Computed values

formula  symmetry  theory  formation enthalpy [eV/atom]
O₁₁P₄Zn  No. 14  DFT (r2SCAN)  -2.18